* CsNaAl2Cl8 (R-3): r2SCAN+rVV10 Cs 5p orbital occupancy per atom 6.0, VBM-referenced center of mass of the occupied Cs 5p partial DOS -5.43 eV, Al 3p orbital occupancy per atom 1.5, Cl 3p orbital occupancy per atom 5.5, VBM-referenced center of mass of the occupied Cl 3p partial DOS -1.13 eV
* Zr3Pd2In (P4/mmm): r²SCAN In 5p orbital occupancy per atom 2.3, mean energy of the filled indium 5p states measured from the Fermi level -2.66 eV